| Formula | Space group | Method | Remark | E_form [eV atom⁻¹] |
|---|---|---|---|---|
| NbOsBi | F-43m, No. 216 | DFT-HSE06 | - | -0.08 |
| RhAsTe | P213, No. 198 | DFT-HSE06 | doubtful: it includes the strain energy of another functional's geometry | -0.72 |